Calculated properties

According to r2SCAN + T-matrix and Boltzmann transport, Ga on Si's site in 4H-SiC (space group P63mc) (4H polytype, hexagonal (h) Si site, charge -1, no free-carrier scattering, 1e20 defects/cm³, averaged over directions) (remark: this method missed its lab check on dopants that give free carriers; the defect's scattering is probably a little low) has a phonon thermal conductivity at 300 K with defect-induced force-constant changes but no mass difference of 368 W/(m·K).